r2SCAN run on hcp Ti (10-12)[1-210] symmetric tilt grain boundary containing O, most stable site, one solute atom per 0.81 nm² (remark: the host has moments that may be an artifact) finished: r_min(O–Ti) measured from the solute = 2.05 angstrom, Voronoi polyhedral volume of the O solute atom = 8.8 Å³
r2SCAN run on interstitial O at the coincidence interface of tetragonal MoSi2(110) with Ti(0001), most stable site, one solute atom per 0.71 nm², matched at 4:9 surface cells, rotated by 0.1°, Ti strained by 2.8% and 2.5% (remark: an idealized interface, with no sites tried inside the Ti) finished: r_min(O–Ti) measured from the solute = 1.90 angstrom, Voronoi polyhedral volume of the O solute atom = 10.9 Å³
r2SCAN run on O at the Cu(111)/TiN(111) coincidence interface with Ti-terminated TiN, most stable site, one solute atom per 0.66 nm², matched at 4:3 surface cells, rotated by 30°, TiN strained by -2.4% and -2.4% (remark: an idealized interface, with no sites tried inside the TiN) finished: r_min(O–Ti) measured from the solute = 2.02 angstrom, r_min(O–Cu) measured from the solute = 2.08 angstrom, Bader charge of the O solute = -1.31 e, Voronoi polyhedral volume of the O solute atom = 8.9 Å³
r2SCAN run on tetragonal-phase WSi2(110) / TiN(111) (Ti-terminated) coincidence interface containing interstitial O, most stable site, one solute atom per 0.71 nm², matched at 4:9 surface cells, rotated by 0.2°, TiN strained by 1.2% and 0.4% (remark: an idealized interface, with no sites tried inside the TiN) finished: r_min(O–Ti) measured from the solute = 1.94 angstrom, r_min(O–W) measured from the solute = 2.02 angstrom, r_min(O–Si) measured from the solute = 2.46 angstrom, r_min(O–N) measured from the solute = 2.59 angstrom, Bader charge of the O solute = -1.29 e, Voronoi polyhedral volume of the O solute atom = 9.5 Å³
r2SCAN run on interstitial O at the coincidence interface of B20 CoSi(001) with Ti(0001), most stable site, one solute atom per 1.15 nm², matched at 6:15 surface cells, rotated by 0°, Ti strained by 3.4% and -0.5% (remark: an idealized interface, with no sites tried inside the Ti; the partner has distorted; may not be fully relaxed; the host has moments that may be an artifact; the interface was relaxed in a higher electronic state) finished: r_min(O–Ti) measured from the solute = 1.92 angstrom, Voronoi polyhedral volume of the O solute atom = 10.9 Å³
r2SCAN run on O at the Ir(111)/TiN(111) coincidence interface with Ti-terminated TiN, most stable site, one solute atom per 1.02 nm², matched at 16:13 surface cells, rotated by 13.9°, TiN strained by 0.8% and 0.8% (remark: an idealized interface, with no sites tried inside the TiN) finished: r_min(O–Ti) measured from the solute = 1.88 angstrom, r_min(O–Ir) measured from the solute = 1.94 angstrom, r_min(O–N) measured from the solute = 2.49 angstrom, Bader charge of the O solute = -1.18 e, Voronoi polyhedral volume of the O solute atom = 9.5 Å³